Computed values

According to GFN1-xTB (tight binding), beta-tin Si in I41/amd (-2.4% uniaxial strain along [110]) has a lowest zone-centre optic mode frequency (negative when imaginary) of 137.7 cm^-1.
According to DFT (PBEsol), Ti3CN2 in #12 has a lattice parameter a of 15.56 Å, a cell parameter along the b axis of 2.996 Å, a unit-cell parameter c of 5.185 Å, a volumetric mass density of 5.353 g/cm^3, an average nearest-neighbor distance ⟨dNN⟩ of 2.107 Å and a β (conventional cell) of 109.5 degrees.
At the PET-OMAD-S+D3(BJ) (machine-learned potential) level, Al4TeSe2S in #156 shows a lowest zone-centre optic mode frequency (negative when imaginary) of -27.46 cm^-1.
At the r2SCAN+D3(BJ) level, In5P2AsBi2 in Cm (remark: doubtful: it includes the strain energy of another functional's geometry) shows a formation energy per atom of -0.19 eV per atom.